Computed values

| crystal | symmetry | case | method | result | measured |
|---|---|---|---|---|---|
| Sn2AuNi3 | P-3m1 | - | r2SCAN | density of states within about 0.2 eV of the Fermi level 0.386 states/eV per atom; Drude plasma energy (mean over directions) 5.748 eV; Drude plasma energy (in the basal plane) 6.156 eV; Drude plasma energy (along c) 4.830 eV; resistivity times mean free path, ρλ (mean over directions) 10.71 10⁻¹⁶ Ω m²; resistivity times mean free path, ρλ (in the basal plane) 9.620 10⁻¹⁶ Ω m² | - |
| HfTiN2 | Pmma | on the lattice of HfMoN2 | r2SCAN | density of states within about 0.2 eV of the Fermi level 0.423 states/eV per atom | - |
| NiMg | R-3m | - | SCAN | density of states within about 0.2 eV of the Fermi level 0.735 states/eV per atom | - |
| Au6BSn2 | Fm-3m | - | HSE12 | density of states within about 0.2 eV of the Fermi level 0.262 states/eV per atom | - |
| InNiRuSc | F-43m | - | HSE06 | density of states within about 0.2 eV of the Fermi level 0.239 states/eV per atom; mean Fermi velocity 4.505 10⁵ m/s; shear modulus (Hill average) 75.40 GPa; Young's modulus (Hill average) 194.1 GPa; elastic constant C11 229.9 GPa; elastic constant C12 112.5 GPa | - |
| Ba2Sb | Fm-3m | on the lattice of Ba2As | r2SCAN-L | density of states within about 0.2 eV of the Fermi level 0.708 states/eV per atom; mean Fermi velocity 3.499 10⁵ m/s | - |
| CuRuBa2N | P4/mmm | - | vdW-DF-cx | density of states within about 0.2 eV of the Fermi level 0.393 states/eV per atom | - |
| RuCoCaGe2 | I-4m2 | - | PBEsol+SOC | density of states within about 0.2 eV of the Fermi level 0.575 states/eV per atom | - |
| Al2CuZnAg4 | Cmmm | on the lattice of Pd4ZnCuAl2 | r2SCAN | density of states within about 0.2 eV of the Fermi level 0.212 states/eV per atom | - |
| body-centered cubic Na | - | - | HISS | density of states within about 0.2 eV of the Fermi level 0.416 states/eV per atom; mean Fermi velocity 12.02 10⁵ m/s | - |
| Pd2W | Immm | - | r2SCAN | density of states within about 0.2 eV of the Fermi level 0.539 states/eV per atom; mean Fermi velocity 5.222 10⁵ m/s; shear modulus (Hill average) 113.2 GPa; Young's modulus (Hill average) 297.0 GPa; Poisson's ratio (Hill average) 0.311; longitudinal speed of sound in a polycrystal 5.295 km/s | - |
| La2Fe2Al2C | C2/m | +1.6% biaxial strain in the (001) plane, other dimensions held | optB88-vdW | density of states within about 0.2 eV of the Fermi level 0.697 states/eV per atom | - |
| AlIrNb6 | Pm-3 | - | PBEsol | density of states within about 0.2 eV of the Fermi level 0.915 states/eV per atom; shear modulus (Hill average) 94.84 GPa; Young's modulus (Hill average) 246.4 GPa; elastic constant C11 378.5 GPa; elastic constant C12 117.5 GPa; elastic constant C44 76.46 GPa | - |
| Pt5GeSi3 | Amm2 | on the lattice of Pt5PdSi3 | r2SCAN | density of states within about 0.2 eV of the Fermi level 0.310 states/eV per atom | - |
| AlAg3 | P-6m2 | - | GAM | density of states within about 0.2 eV of the Fermi level 0.250 states/eV per atom; mean Fermi velocity 9.902 10⁵ m/s | - |
| GaZnY | P6_3mc | - | MS-B86bl | density of states within about 0.2 eV of the Fermi level 0.245 states/eV per atom | - |
| ScTiAl6 | P-6m2 | - | r2SCAN+D3(BJ) | density of states within about 0.2 eV of the Fermi level 0.391 states/eV per atom | - |
| Mo5Ta | Cmmm | - | HSEsol | density of states within about 0.2 eV of the Fermi level 0.412 states/eV per atom | - |
| AgBa2 | I4/mmm | - | BEEF-vdW | density of states within about 0.2 eV of the Fermi level 1.092 states/eV per atom; mean Fermi velocity 3.511 10⁵ m/s; Drude plasma energy (mean over directions) 3.197 eV; Drude plasma energy (in the basal plane) 3.260 eV; Drude plasma energy (along c) 3.067 eV; resistivity times mean free path, ρλ (mean over directions) 19.75 10⁻¹⁶ Ω m² | - |
| Ni5Mo | P-62m | - | r2SCAN | density of states within about 0.2 eV of the Fermi level 1.114 states/eV per atom | - |
| Cu3Au-type Ni3Mn | - | +0.8% biaxial strain in the (001) plane | optB88-vdW | density of states within about 0.2 eV of the Fermi level 1.085 states/eV per atom; mean Fermi velocity 2.467 10⁵ m/s; spin polarisation near the Fermi level 3.67 %; largest spin moment on one atom 3.184 μB; energy relative to the unstrained cell 0.958 meV/atom; mean in-plane stress, positive in tension 1.750 GPa | unstrained Ni3Mn (Pm-3m): ordered moment 3.15 μB (for Mn, atomically ordered alloy, approximate value) |
| Ta2NbAsP2 | Amm2 | - | HSE06 | density of states within about 0.2 eV of the Fermi level 0.128 states/eV per atom | - |
| TiW4 | R-3m | - | r2SCAN+SOC | density of states within about 0.2 eV of the Fermi level 0.467 states/eV per atom | - |
| HfZr2MoN4 | P3m1 | - | rev-vdW-DF2 | density of states within about 0.2 eV of the Fermi level 0.566 states/eV per atom | - |